DFT results

WOBr3 (C2/m) was studied in r2SCAN, where its formation energy ΔEcp relative to the most competing phases equals -11 meV atom⁻¹ and its cohesive energy of the solid equals 4.06 eV atom⁻¹. Within r2SCAN, Ti2GeSi3 (C2) is found to have a crystallographic density Dx of 4.85 g cm⁻³, a formation energy ΔEcp relative to the most competing phases of 67 meV atom⁻¹, a cohesive energy of the solid of 5.01 eV atom⁻¹ and a N(EF) of 0.36 per eV per atom.